HISS+SOC predicts that AlGaB$_2$Sb$_4$ in Cm has an atomic volume of 22.7 Å^3/atom.